DFT results

| formula | symmetry | theory | remark | E_form [eV per atom] |
|---|---|---|---|---|
| ZrMn2B2 | I4/mmm | r²SCAN | - | -0.52 |
| LaPd4In2 | I4/mmm | OFR2 | doubtful: it includes the strain energy of another functional's geometry | -0.71 |
| La4H8Br3Cl | Pm | rev-vdW-DF2 | - | -1.26 |
| YRu2Zn2C | P4/mmm | r²SCAN | - | -0.35 |
| PtAgCu5Al | R3m | HSE | doubtful: it includes the strain energy of another functional's geometry | -0.10 |
| Pd2FePt3Co2Ni2 | I4mm | PET-OMat-S (machine-learned potential) | - | -0.07 |
| YPdSn | P-62m | PET-OMAD-S (machine-learned potential) | - | -1.00 |
| CsRbAg2Br6 | I-4m2 | LDA | doubtful: it includes the strain energy of another functional's geometry | -1.17 |
| TiTe | Pnma | r²SCAN | - | -0.77 |
| TiIrZnGa | F-43m | GGA-PBEsol | - | -0.52 |
| MgFeF4 | C2/c | GGA-PBEsol | - | -2.62 |
| HfCl2Br2 | P2/c | PET-MAD-S 1.6+D3(BJ) (machine-learned potential) | - | -1.99 |
| Ca8PtIn2 | C2/m | r2SCAN+SOC | doubtful: it includes the strain energy of another functional's geometry | -0.46 |
| Y3Ge2Si2 | C2/m | PET-OMat-S (machine-learned potential) | - | -0.76 |
| Al8P5BiAs2 | Pm | GGA-PBEsol | - | -0.42 |
| VSn2TaSe8 | P2/m | rev-vdW-DF2 | - | -0.49 |